First-principles data

Q: What does r²SCAN give for monoclinic Na$_3$YB$_2$O$_6$ [No. 14]?
A: The frequency of the most intense infrared-active mode is 1232 cm-1, the I$_{IR}$ of the most intense line is 2957 km/mol per formula unit, the ΣI_IR/V (all modes) is 62.89 km/mol per Å³, the IR intensity ratio I$_{max}$/ΣI is 33 % and the frequency of the highest optical mode at q = 0 neglecting LO–TO splitting is 1387 cm-1.